First-principles data

Task: estimate the optB88-vdW result for the (010) facet of monoclinic Sr₅N₂S₂ (C2/m, monoclinic) (9.7 Å thick layer) (remark: doubtful: it includes the strain energy of another functional's geometry).
Answer: specific surface energy 0.7 J/m^2

Q: What does PBEsol give for a neutral Cd vacancy defect (site 2 of 5) in monoclinic Cd₇HgS₇Se (Cm, monoclinic) (32-atom cell, μ_i = μ_i(pure element)) (remark: doubtful)?
A: The formation energy E_f is 3.8 eV.

Q: What does AK13 give for a Zn atom occupying an Al lattice site (next to 2 N) in orthorhombic Al₃NP₂ (Imm2, orthorhombic) (1 of 27 replaced)?
A: The calculated largest gap near E_F is 1.476 eV and the calculated energy separation between the highest filled and lowest empty states is 0.000 eV.

Task: estimate the r2SCAN result for a neutral Ba vacancy (19-fold site) in BaCoO3 (R-3m) (30-atom cell).
Answer: N(E) within ~0.4 eV of E_F 0.410 states/eV per atom, spin polarization near E_F -93.23 %, net spin magnetic moment per cell 12 Bohr magnetons and largest atomic spin magnetic moment 2.963 Bohr magnetons

Q: What does PET-OMat-S (machine-learned potential) give for HfTi2V2N5 (I4/mmm)?
A: The cell volume per atom is 10 Å³ per atom.

Q: What does r2SCAN give for a neutral Bi interstitial in trigonal Ba₃Rh₂BiO₉ (P-3m1, trigonal) (30-atom cell, μ_i = μ_i(pure element)) (remark: doubtful)?
A: The formation energy E_f is 3.5 eV.

Task: estimate the HSE06 result for the (001) surface of YScN2 (I41/amd) (13.9 Å film).
Answer: calculated minimum direct band gap 1.033 eV

Task: estimate the r2SCAN result for Pb substituting for Sr in SrAg2S2 (P-3m1) (1 in 9).
Answer: calculated largest gap near E_F 1.491 eV and calculated energy separation between the highest filled and lowest empty states 1.491 eV

Task: estimate the r2SCAN result for the (111) facet of cubic cesium hafnium bromide (18.7 Å thick layer).
Answer: ionization potential (IP) 6.5 eV

Q: What does r2SCAN+D3(BJ) give for a neutral Pd vacancy defect (next to 4 Nb and 8 Pd) in tetragonal NbPd₆Cu (P4/mmm, tetragonal) (32-atom supercell)?
A: The N(E) within ~0.4 eV of E_F is 0.662 states/eV per atom.

Q: What does r2SCAN give for W2MoCrN4 (P-6m2)?
A: The N(E) within ~0.2 eV of E_F is 0.487 states/eV per atom.

Task: estimate the LDA result for As substituting for Ge (site 1 of 3) in SnGe7 (R3) (1 in 28).
Answer: energy of substitution 0.0 eV

Q: What does TM give for the (010) facet of orthorhombic CsBeBr₃ (Cmc2₁, orthorhombic) (21.4 Å thick layer) (remark: doubtful: the cells may differ in a second way, such as a distortion that only some of them made, so their differences needn't come from the stated change)?
A: The CBM depth below vacuum is 1.8 eV.

Task: estimate the MACE-MPA-0 (machine-learned potential) result for a neutral N interstitial defect in hexagonal Cu₃Ge (copper germanide) (P6₃/mmc, hexagonal) (24-site supercell, μ_Cu at the Cu-rich limit).
Answer: formation energy E_f 2.1 eV

Q: What does PBEsol give for the (100) facet of orthorhombic HfSnGe₂O₈ (Imm2, orthorhombic) (9.8 Å thick layer)?
A: The specific surface energy is 1.0 J/m^2.

Task: estimate the HSE06 result for the (100) facet of tetragonal Nb₇Mo (I4/mmm, tetragonal) (9.2 Å thick layer).
Answer: N(E) within ~0.2 eV of E_F 0.901 states/eV per atom

Q: What does TPSS give for tetragonal Ti₂Al₅ (I4/mmm, tetragonal)?
A: The N(E) within ~0.4 eV of E_F is 0.692 states/eV per atom.

Q: What does PBEsol give for neutral Ga on the Co site in tetragonal Y₂Co₂Ga (P4/mbm, tetragonal) (30-atom supercell) (remark: doubtful: it relaxed to a cell whose proportions differ from the given one's by over 8%)?
A: The N(E) within ~0.4 eV of E_F is 0.921 states/eV per atom, the spin polarization near E_F is -8.19 %, the net spin magnetic moment per cell is 2.564 Bohr magnetons and the largest atomic spin magnetic moment is 0.602 Bohr magnetons.

Task: estimate the r2SCAN result for a neutral Al vacancy defect (site 1 of 2) in rhombohedral Y₃AlO₆ (R-3, rhombohedral) (40-atom supercell).
Answer: average outward displacement of the defect's nearest neighbors 0.205 angstrom and max. displacement of host atoms 0.212 angstrom

Task: estimate the optPBE-vdW result for orthorhombic AgGaSO (I2₁2₁2₁, orthorhombic) (remark: doubtful: the gap is so narrow that the bands may be inverted).
Answer: conduction-band effective mass 0.15 m_0

Q: What does r2SCAN give for the (11-20) facet of trigonal MnFePdNi (P3m1, trigonal) (3.8 Å thick layer)?
A: The N(E) within ~0.2 eV of E_F is 0.685 states/eV per atom, the spin polarization near E_F is -60.56 % and the largest atomic spin magnetic moment is 4.133 Bohr magnetons.

Q: What does optB88-vdW give for the (100) facet of marcasite iron disulfide (Pnnm, orthorhombic) (4.4 Å thick layer)?
A: The calculated band gap is 0.0 eV.

Q: What does r2SCAN give for a neutral Bi-on-In antisite in MgInBi (Pnma) (24-atom cell, from the pure elements)?
A: The formation energy E_f is 0.6 eV.

Task: estimate the r2SCAN result for a Sr atom occupying a Rb lattice site in tetragonal RbF₂ (I4/mmm, tetragonal) (1 of 8 replaced).
Answer: energy of substitution -6.4 eV

Q: What does r2SCAN give for a neutral C interstitial in CaAg6In6 (C2/m) (26-atom cell, from the pure elements)?
A: The formation energy E_f is 3.3 eV.

Task: estimate the HSE06 result for a neutral Sn-on-Zr antisite in a sheet of ZrSnS4 (36-atom cell, from the pure elements).
Answer: formation energy E_f 4.2 eV

Q: What does HSE06 give for K2Pd3Se4 (Fmmm) (remark: doubtful: it includes the strain energy of another functional's geometry)?
A: The E_f is -0.9 eV/atom.

Q: What does HSE06 give for tetragonal HfMn₂Al₄ (I4/mmm, tetragonal)?
A: The calculated band gap is 0.0 eV.

Task: estimate the r2SCAN result for the (100) facet of tetragonal Ta₄MoC₄ (I4/m, tetragonal) (10.4 Å thick layer).
Answer: E_vac − E_F 3.6 eV

Q: What does HSE06 give for a thin film exposing the (100) face of SrRhZn (slab thickness of about 9 Å, indexed in the ordered cell, Rh atoms nearest the surface replaced with Ru)?
A: The calculated band gap is 0.0 eV.

Q: What does PET-OMat-S (machine-learned potential) give for a neutral Mn vacancy in TaMn2S6 (C2/m) (27-atom cell, from the pure elements) (remark: doubtful: it includes the strain energy of another functional's geometry)?
A: The formation energy E_f is 3.6 eV.

Q: What does rev-vdW-DF2 give for a 2D slab of monoclinic TeS₂ (tellurium disulfide) (C2, monoclinic) (N = 2 layers)?
A: The CBM depth below vacuum is 4.2 eV.